DFT-PBE run on Pt2Be intermetallic [I4/mmm], (105) face finished: surface formation energy = 1.81 J/m^2